anation of [GeCl₅(H₂O)]⁻ by Cl⁻ to [GeCl₆]²⁻ in aqueous media (leaving group H₂O) / ωB97M-V/SMD//B3LYP-D4 with 12 explicit outer waters (remark: this method missed its lab check; the method's mean absolute error on like measurements is 1.8 log units) / log10 of the binding constant at 25 °C: -6.0 / standard Gibbs energy of reaction at 25 °C: 34.4 kJ/mol
stepwise complex formation equilibrium [PtCl₄(H₂O)₂] + Cl⁻ ⇌ [PtCl₅(H₂O)]⁻ + H₂O in aqueous medium / LC-ωPBE-D3(BJ)/SMD//B3LYP-D4 with no outer waters (remark: the same calculation in ωB97M-V/SMD missed its lab check; the method's mean absolute error on like measurements is 8.8 log units) / log10 of the binding constant at 25 °C: 12.9
displacement of H₂O from [In(H₂O)₆]³⁺ by N₂H₄ to form [In(N₂H₅)(OH)(H₂O)₄]³⁺ in aqueous solution, ligand, in any protonation state: hydrazine / ωB97M-V/SMD//B3LYP-D4 with 12 explicit outer waters (remark: this method missed its lab check; the method's mean absolute error on like measurements is 1.8 log units) / log10 of the binding constant at 25 °C: 1.7 / standard Gibbs energy of reaction at 25 °C: -9.9 kJ/mol
the aqueous equilibrium [Pd(H2O)4]²⁺ + C3H3N2⁻ ⇌ [Pd(C3H4N2)(OH)(H2O)2]⁺ + H2O, ligand, in any protonation state: pyrazole / PBE0-D3(BJ)/SMD//B3LYP-D4 with no outer waters (remark: the same calculation in ωB97M-V/SMD missed its lab check; the method's mean absolute error on like measurements is 8.8 log units) / log10 of the binding constant at 25 °C: 32.9
aqueous equilibrium [Cd(HO2)2(H2O)4] + HO2⁻ ⇌ [Cd(HO2)3(H2O)2]⁻ + 2 H2O, ligand, in any protonation state: peroxide / ωB97M-V/SMD//B3LYP-D4 with no outer waters (remark: this method missed its lab check; the method's mean absolute error on like measurements is 8.1 log units) / log10 of the binding constant at 25 °C: 6.7 / standard Gibbs energy of reaction at 25 °C: -38.3 kJ/mol
conversion of [Co(C₂H₈N₂)(H₂O)₄]²⁺ to [Co(C₂H₈N₂)₂(H₂O)₂]²⁺ in water with uptake of one C₂H₈N₂ and loss of 2 H₂O, ligand, in any protonation state: ethylenediamine / ωB97M-V/C-PCM//B3LYP-D4 with no outer waters (remark: the same calculation in ωB97M-V/SMD missed its lab check) / log10 of the binding constant at 25 °C: 11.7
binding of SO₄²⁻ to [Mg(H₂O)₆]²⁺ yielding [Mg(SO₄)(H₂O)₅] + H₂O in aqueous solution, ligand, in any protonation state: sulfate / PBE0-D3(BJ)/SMD//B3LYP-D4 with no outer waters (remark: the same calculation in ωB97M-V/SMD missed its lab check; the method's mean absolute error on like measurements is 8.8 log units) / log10 of the binding constant at 25 °C: 9.3
complexation reaction [BiF₃(H₂O)₄] + F⁻ → [BiF₄(H₂O)]⁻ + 3 H₂O in water / ωB97M-V/SMD//B3LYP-D4 with 12 explicit outer waters (remark: this method missed its lab check; the method's mean absolute error on like measurements is 1.8 log units) / log10 of the binding constant at 25 °C: 1.2 / standard Gibbs energy of reaction at 25 °C: -7.0 kJ/mol
[Cu(C₃H₄N₂)(H₂O)₅]²⁺ + C₃H₄N₂ ⇌ [Cu(C₃H₄N₂)₂(H₂O)₄]²⁺ + H₂O in water, ligand, in any protonation state: pyrazole / r²SCAN-D4/SMD//B3LYP-D4 with 12 explicit outer waters (remark: the same calculation in ωB97M-V/SMD missed its lab check; the method's mean absolute error on like measurements is 1.9 log units) / log10 of the binding constant at 25 °C: 4.0
the aqueous equilibrium [Ru(H2O)6]³⁺ + C6H8N3O2⁻ ⇌ [Ru(C6H8N3O2)(H2O)3]²⁺ + 3 H2O, ligand, in any protonation state: L-histidinate / LC-ωPBE-D3(BJ)/SMD//B3LYP-D4 with no outer waters (remark: the same calculation in ωB97M-V/SMD missed its lab check; the method's mean absolute error on like measurements is 8.8 log units) / log10 of the binding constant at 25 °C: 46.4
the aqueous equilibrium [Fe(H2O)6]³⁺ + C2H2N3⁻ ⇌ [Fe(C2H3N3)(OH)(H2O)4]²⁺ + H2O, ligand, in any protonation state: 1,2,3-triazole / ωB97M-V/SMD//B3LYP-D4 with no outer waters (remark: this method missed its lab check; the method's mean absolute error on like measurements is 8.1 log units) / log10 of the binding constant at 25 °C: 21.6 / standard Gibbs energy of reaction at 25 °C: -123.2 kJ/mol
ligand substitution [Co(H₂O)₆]²⁺ + C₃H₃N₂⁻ ⇄ [Co(C₃H₄N₂)(OH)(H₂O)₄]⁺ + H₂O in aqueous medium, ligand, in any protonation state: imidazole / r²SCAN-D4/SMD//B3LYP-D4 with 12 explicit outer waters (remark: the same calculation in ωB97M-V/SMD missed its lab check; the method's mean absolute error on like measurements is 1.9 log units) / log10 of the binding constant at 25 °C: 11.2